First-principles data

* adsorbate-free Co (0001) facet, Al atom (in AlCl2; bonded to 2 Cl, and to 3 Co of the surface) of the adsorbed product of the step AlCl3 → AlCl2* + Cl*, coverage 1.19 per nm²: r2SCAN+rVV10 (remark: the product may have lower forms) Al-Cl bond length (min) 2.09 Å, maximum bond distance r_max(Al–Cl) 2.39 Å, distance from Al to the nearest surface Co atom 2.28 Å, longest Al–Co bond length to the surface 2.76 Å, height above the topmost non-hydrogen atom of the adsorbate-free surface 2.0 Å